Within LDA, In4PN2Sb (Pm) is found to have a density of states within about 0.2 eV of the Fermi level of 0.158 states/eV per atom.